Calculated properties

We ran LDA on the (001) surface of PtPdSe2S2 [P21/c] (8.4 Å film) and found that its conduction band minimum below the vacuum level is 4.94 eV.
When rock-salt titanium nitride is calculated with r2SCAN, the mean density of states in a window of roughly ±0.4 eV centred on EF is 0.418 states/eV per atom.
When Gd4O4SeS [P2/m] is calculated with PBE, the cell volume per atom is 17.8 A^3/atom.
When the (100) surface of InGaSb2 [Pmn21] (4.4 Å film) is calculated with LDA, the conduction band minimum below the vacuum level is 4.01 eV.